According to r2SCAN+U, K₂NiNp₃O₁₂ [P-1, no. 2] has an occupation n_5f per Np atom of 3.5, a centre of gravity of the occupied Np 5f states with respect to the top of the valence band of -1.90 eV, an occupation n_2p per O atom of 4.5 and a centre of gravity of the occupied O 2p states with respect to the top of the valence band of -2.39 eV. At the DFT (r2SCAN) level, Bi12AlO20 [I23] shows an occupation n_6s per Bi atom of 1.7, a Bi 6s-band center vs. EF (occupied states) of -8.06 eV, an occupation n_6p per Bi atom of 1.4, a Bi 6p-band center vs. EF (occupied states) of -3.33 eV, an occupation n_3p per Al atom of 0.7 and an Al 3p-band center vs. EF (occupied states) of -3.13 eV.